Computed values

Al2CuIr [Fm-3m] by DFT (r2SCAN) => computed E_gap 0.00 eV
Mn3NbHf2 [P21/m] by DFT (r2SCAN) => max. atomic moment 2.65 μ_B, volume magnetization μ0M 0.00 T, absolute value of the spin polarization at EF 0.00 %, min(E_non-FM) − EFM -41 meV per magnetic atom